Computed values

r2SCAN meta-GGA predicts that CsAlS2 in C2/c has a shear elastic modulus of 9 GPa and an elastic modulus of 22 GPa.
learned potential, on a structure that it relaxed and DFT didn't predicts that a (111)-oriented surface of Co3 Fe1 Ge4 Ta4 in P4̄3m (slab: large) has a MLIP adsorption energy of H (MLIP-relaxed structure, no DFT relaxation) of -1.08 eV, a MLIP adsorption energy of N (MLIP-relaxed structure, no DFT relaxation) of -1.83 eV and a MLIP-predicted adsorption energy difference (H minus N) at the MLIP-optimized geometry without DFT reoptimization of 0.75 eV.
r2SCAN meta-GGA predicts that Ag1 Cs1 La2 Se4 in Cmcm has an incompressibility of 40 GPa.
r2SCAN+rVV10 predicts that Au1 In8 Rb3 in I4̄m2 has a V/N of 32 Å³/atom.
r2SCAN meta-GGA gives a (001)-oriented surface of Cu12 Ni5 O1 in P4̄m2 (remark: perhaps lowered by a distortion) an E_surf of 1.1 J m⁻².
rev-vdW-DF2 predicts that Cs1 Te2 Zr4 in Cmcm has a V/N of 35 Å³/atom.
r2SCAN meta-GGA gives a neutral vacancy on the rhodium sublattice (VRh) in half-Heusler HfRhSb in F4̄3m (Rh-rich chemical potentials) a formation enthalpy of 3.6 eV.
r2SCAN+U predicts that Al2 Cu3 Ir1 O6 in C2/m has a V/N of 11 Å³/atom.
HSE06 hybrid DFT gives Lu1 Mo1 O12 P3 in R3c a computed minimum vertical gap between the valence and conduction bands of 2.63 eV.
r2SCAN+rVV10 predicts that a (101̄1)-oriented surface of α-quartz beryllium difluoride has an E_surf of 0.9 J m⁻².
r2SCAN for the defects, against the other code's G0W0 band edges predicts that Au1 Mg1 O3 Sc1 in R3m has a p-type pinning level above the G0W0 valence band edge of -0.45 eV and an n-type Fermi-level limit below the G₀W₀ conduction band edge of 2.75 eV.
r2SCAN+rVV10 gives Ag1 Cs1 Hf1 Se2 Te1 in Cmcm an incompressibility of 33 GPa.
r2SCAN meta-GGA predicts that a (001)-oriented surface of Fr2 Pd3 Se4 in Fmmm has an ionization energy of 3.5 eV.
r2SCAN meta-GGA gives Li2Cu2SiTe3Se in Pmn21 a shear elastic modulus of 22 GPa and an elastic modulus of 57 GPa.
r2SCAN meta-GGA predicts that Cu1 Hf3 In1 Ir2 Sb2 in Imm2 has a shear elastic modulus of 73 GPa and an elastic modulus of 188 GPa.
r2SCAN meta-GGA gives La23Pt7Cd4 in P63mc a V/N of 31 Å³/atom.
a hydrogen-like model (on r2SCAN+rVV10's band mass) predicts that a hydrogen interstitial defect (Hᵢ) in Pb₂O₃ (dilead trioxide) in P2₁/c (remark: a hydrogen-like estimate) has an E_C − E_D of interstitial hydrogen (DD-RSH-CAM) of 0.05 eV and a deepest defect level from the nearest band edge (DD-RSH-CAM) of 0.05 eV.
HSE06 hybrid DFT gives Sn1 Sr1 Te2 in Pmn2₁ a computed E_gap of 1.2 eV.
r2SCAN meta-GGA predicts that Cs1 Nb4 O13 Sr3 in P4/mmm has a ρ_calc of 5.27 g/cm3, a formation energy with respect to competing phases of -11 meV atom⁻¹, a cohesion energy of 6.36 eV atom⁻¹ and a total density of states (TDOS) at E_F of 0.09 per eV per atom.
r2SCAN meta-GGA gives CaZrS₃ (calcium zirconium sulfide) in R3̄ a ρ_calc of 3.15 g/cm3 and a cohesion energy of 5.36 eV atom⁻¹.
r2SCAN meta-GGA predicts that Ti12Si17As7 in Amm2 has a V/N of 15 Å³/atom.
HSE06 hybrid DFT gives a neutral S vacancy in Al2GeS in I-42d (S-rich) a formation enthalpy of 4.2 eV.
r2SCAN meta-GGA predicts that tetragonal barium gadolinium tantalum oxide (remark: the magnetic order is undecided) has a maximum atomic magnetic moment μ_max of 6.84 μB, a magnetization of 0.53 T and an energy of the lowest non-ferromagnetic order relative to the ferromagnetic state of 0.0 meV per magnetic atom.
r2SCAN meta-GGA gives Co2 Ni7 in P3̄1m a ρ_calc of 9.25 g/cm3, a formation energy with respect to competing phases of 13 meV atom⁻¹, a cohesion energy of 4.67 eV atom⁻¹ and a total density of states (TDOS) at E_F of 0.97 per eV per atom.